compound	symmetry	case	functional	result
Al<sub>2</sub>W<sub>5</sub>	No. 166	-	EAM (force field)	atomic volume 16.5 A^3/atom
PbMgS<sub>2</sub>	No. 122	-	PET-MAD-S 1.6 (machine-learned potential)	single-crystal elastic constant C11 63.53 GPa; single-crystal elastic constant C12 44.57 GPa; single-crystal elastic constant C13 42.10 GPa; single-crystal elastic constant C33 37.27 GPa; single-crystal elastic constant C44 -0.05 GPa
HfZr<sub>3</sub>STe<sub>7</sub>	No. 156	+0.8% isotropic strain within the (0001) plane	r²SCAN+D3(BJ)	atomic volume 30.1 A^3/atom
SrPbH2O2ClBr	P3m1	+1.6% uniaxial strain along [11-20], other dimensions held	LDA	calculated min. direct gap 3.298 eV